First-principles data

perturbation theory (r2SCAN) predicts that cubic Nb3Bi2Te5 (space group #217) (temperature: 600, bands: hse06, carriers: holes, doping: 19) has a high-frequency dielectric constant used as input to AMSET of 24.6.

r²SCAN predicts that LiCuAl4 (space group P4/mmm) has a r2SCAN resistivity of a square wire of width 8 nm at 300 K of 21.7 micro-ohm cm.

HSE predicts that Ag3Sn5P6 (space group I-43m) has a calculated electronic band gap of 1.0 eV.

r²SCAN predicts that the rhombohedral MnZnCu3S5(11-20) surface (space group #160) has a surface energy γ of 0.6 J/m^2.

r²SCAN predicts that rhombohedral Bi3LaGe3Se3S9 (space group #161) has a modulus of rigidity of 23 GPa and a Young's modulus of elasticity of 57 GPa.

r²SCAN predicts that orthorhombic HfPtO4 (space group #31) has a percentage of the positive CTE contribution offset by negative-Grüneisen modes at 300 K (r2SCAN) of 9 % and an orientationally averaged coefficient of linear thermal expansion αL at 300 K from fully quasiharmonic r²SCAN calculations of 3.7 ppm/K.

r²SCAN predicts that trigonal Al6MnC4 (space group #164) has an E_f of -0.1 eV/atom.

r2SCAN+rVV10 gives the monoclinic GeSiB5(100) surface (space group #12) (remark: may be polar) a surface energy γ of 2.4 J/m^2.

Boltzmann equation in r2SCAN+rVV10 gives alpha-manganese monotelluride a wave-like tunneling fraction of the lattice thermal conductivity at 300 K from the Boltzmann transport equation with r2SCAN of 7.73 % and a r2SCAN BTE mode-averaged phonon linewidth normalized by frequency at 300 K of 4.08 %.

r²SCAN gives orthorhombic ThPbTe3 (space group #70) a theoretical density of 6.67 g/cm^3, a decomposition energy (negative if stable) of 5 meV per atom and an E_coh per atom of 4.16 eV/atom.

AMSET without the carriers' screening of phonons (r2SCAN's bands fitted to HSE06's, with spin-orbit coupling) predicts that rhombohedral Zr2LaNaN4 (space group #166) (temperature: 300, bands: hse06, carriers: electrons, doping: 19) has an AMSET electron drift mobility at T = 300 K of 48 cm²/(V s), an electron mobility μe at 300 K along the second-highest-mobility axis (AMSET) of 56 cm²/(V s), a relative contribution of polar optical phonons to electron scattering in the pure crystal at 300 K of 78 %, an intrinsic electron–polar-phonon scattering rate at 300 K of 37.4 per ps, an AMSET-calculated mobility at 300 K for an electron concentration of 10¹⁹ cm⁻³ of 38 cm²/(V s) and an AMSET n-type conductivity at 300 K for n = 10¹⁹ cm⁻³ of 60 S/cm.

r²SCAN predicts that monoclinic GaCd2Ag2AsSe6 (space group #8) has a bulk modulus K of 34 GPa.

HSE predicts that cuspidine-type Ga2Gd4O9 has a calculated minimum direct band gap of 5.23 eV and a calculated Eg (with SOC) of 5.21 eV.

AMSET without the carriers' screening of phonons (r2SCAN's bands fitted to HSE06's, with spin-orbit coupling) gives In5As3Se3 (space group Pmm2) a relative contribution of polar optical phonons to electron scattering in the pure crystal at 600 K of 97 %, an n-type power factor anisotropy at 600 K (AMSET, best-axis peak over worst-axis value at the same doping) of 1.2, a (S²σ)_max along the best-performing axis (n-type, T = 600 K, AMSET) of 5.3 μW/(cm K²), an AMSET n-type conductivity at 600 K for n = 10¹⁹ cm⁻³ of 314 S/cm and an AMSET-calculated mobility at 600 K for an electron concentration of 10¹⁹ cm⁻³ of 196 cm²/(V s).

Boltzmann equation in PET-MAD, on a structure that the potential relaxed and DFT didn't gives CuBSe2 (space group I-42d) (temperature: 300) an orientationally averaged κph at T = 300 K from the BTE with MLIP force constants of 6.48 W/mK, a BTE-calculated κ_latt in the direction of easiest heat flow at 300 K (ML interatomic potential) of 6.98 W/mK, a MLIP-BTE phonon thermal conductivity at 300 K, minimised over all directions of 6.23 W/mK, a max/min LTC anisotropy at 300 K (MLIP-BTE) of 1.12, a mean lattice contribution to the thermal conductivity at 300 K with all elements monoisotopic (Boltzmann equation, machine-learnt potential) of 6.69 W/mK and a MLIP-predicted mean relative line width of the phonon modes at 300 K from the Peierls-Boltzmann equation of 1.44 %.

HSE predicts that triclinic CuLi6B4O10 (space group #2) has a Λ at κ_cum/κL = 0.5 (HSE06 phonon BTE, 300 K) of 14.1 nm and a HSE06-BTE ratio of four-phonon to total scattering for heat-conducting modes at T = 300 K of 23.8 %.

strained cells' levels (r2SCAN, without spin-orbit coupling) gives LaY3Rh3PtSbTe3 (space group Amm2) (temperature: 600, bands: hse06, carriers: holes, doping: 19) a hole deformation potential Ξh of 1.8 eV.

r2SCAN+rVV10 predicts that SrCa3Al2Ge2O12 (space group Pm) has a transport spin polarisation Pt (negative for minority spin) of -84 %, a root mean square Fermi velocity of 2.32 10⁵ m/s, a ħω_p (minimum over directions) of 2.19 eV, a resistivity scaling figure of merit ρ0 × λ of 25.3 10⁻¹⁶ Ω m², a resistivity times electron mean free path along the axis where the product is smallest of 23.8 10⁻¹⁶ Ω m² and a product of bulk resistivity and mean free path along the least favourable axis of 27.3 10⁻¹⁶ Ω m².

HSE predicts that Ti3Ge2O10 (space group Cmm2) has an electronic part of the relative permittivity (εel) of 5.14, a frequency of the lowest-lying optic mode at the zone centre of -83 cm-1 and a maximum phonon frequency ω_max at Γ (with NAC) of 839 cm-1.

r2SCAN0 gives trigonal HgBa2F6 (space group #164) (remark: without LO-TO splitting) a highest phonon wavenumber at q = 0 (without LO–TO splitting) of 449 cm-1.

r2SCAN+U predicts that orthorhombic PtMn2O6 (space group #58) has a decomposition energy (negative if stable) of 6 meV per atom.

HSE predicts that triclinic GeNbCl5F3 (space group #2) has a calculated minimum direct band gap of 2.99 eV.

r2SCAN+rVV10 predicts that hexagonal MoW3Se8 (space group #187) has a frequency of the lowest-lying optic mode at the zone centre of 15 cm-1, a maximum phonon frequency ω_max at Γ (with NAC) of 355 cm-1 and a largest eigenvalue of the static dielectric tensor of 15.0.

HSE06, on the structure from r2SCAN+U predicts that orthorhombic CaVO3 (space group Pnma) has an electronic part of the relative permittivity (εel) of 5.79.